Formula & Symmetry & Method & Bulk modulus [GPa] \\
\hline
HgTl2SnI4 & C2/m & MACE-MPA-0 (machine-learned potential) & 9 \\
In$_{5}$NAs$_{4}$ & Imm2 & PET-OMat-S (machine-learned potential) & 54 \\
AuNaTe & P6$_{3}$mc & GGA-PBEsol & 30 \\
SrPbSeO6 & P312 & GGA-PBEsol & 91 \\
Rb$_{2}$IBrF$_{2}$ & Cmcm & PET-MAD-S 1.6 (machine-learned potential) & 22 \\
Pb$_{3}$CdSe$_{4}$ & Pm-3m & PET-OMat-S (machine-learned potential) & 48 \\
In$_{2}$SbS & P4/mmm & HSE & 61 \\
Be2ZnCdS4 & Pc & SevenNet-0 (machine-learned potential) & 69 \\